First-principles data

Within r2SCAN meta-GGA, an O atom (bonded to 1 In, 1 Ga and 2 Zn; 3.43 Å from the defect) at interstitial H (charge -1; as a hydroxyl; nearest metals Ga at 2.5 Å, Zn at 2.5 Å, In at 2.6 Å, In at 2.6 Å and Zn at 3.3 Å) in a-InGaZnO₄ (cooling rate 3 K/ps) (remark: such values missed their lab check; a learned potential made the glass; it may ionize in a larger cell; metals trap two of the electrons, and in HSE06 such forms are almost never as stable as charge +1) is found to have an electric quadrupole coupling constant C_Q of the O-17 nucleus of -3.11 MHz and an EFG tensor asymmetry of 0.69.